Computed values

Within Boltzmann equation in PBEsol, BaLaSmCuO5 in Cmmm (temperature: 300) (remark: without scattering by spins) is found to have a PBEsol-BTE ⟨κ<sub>lat</sub>⟩ at room temperature of 2.81 W/m-K, a smallest principal value of the PBEsol BTE lattice thermal conductivity tensor at room temperature of 2.55 W/m-K and a max/min anisotropy ratio of κ<sub>lat</sub> at room temperature from Boltzmann transport calculations using the PBEsol functional of 1.23.
Sn<sub>7</sub>GeO<sub>16</sub> in Immm, orthorhombic (temperature: 300) was studied in Boltzmann equation in PBEsol, where its PBEsol-BTE ⟨κ<sub>lat</sub>⟩ at room temperature equals 22.13 W/m-K, its smallest principal value of the PBEsol BTE lattice thermal conductivity tensor at room temperature equals 20.16 W/m-K, its max/min anisotropy ratio of κ<sub>lat</sub> at room temperature from Boltzmann transport calculations using the PBEsol functional equals 1.23 and its mean relative phonon linewidth at room temperature (BTE, PBEsol) equals 0.97 %.
Mo<sub>3</sub>Se<sub>3</sub>Br in R-3, rhombohedral (temperature: 300) was studied in Boltzmann equation in PBEsol (remark: without scattering by electrons; metallic, and in good metals electrons carry most of the heat; the lattice part leaves out scattering by electrons, so may be too high), where its PBEsol-BTE ⟨κ<sub>lat</sub>⟩ at room temperature equals 5.24 W/m-K, its smallest principal value of the PBEsol BTE lattice thermal conductivity tensor at room temperature equals 5.12 W/m-K and its max/min anisotropy ratio of κ<sub>lat</sub> at room temperature from Boltzmann transport calculations using the PBEsol functional equals 1.07.
Within Boltzmann equation in PBEsol, Mg<sub>3</sub>NiO<sub>4</sub> in Pm-3m, cubic (temperature: 300) (remark: without scattering by spins) is found to have a PBEsol-BTE ⟨κ<sub>lat</sub>⟩ at room temperature of 33.49 W/m-K, a smallest principal value of the PBEsol BTE lattice thermal conductivity tensor at room temperature of 33.49 W/m-K and a max/min anisotropy ratio of κ<sub>lat</sub> at room temperature from Boltzmann transport calculations using the PBEsol functional of 1.00.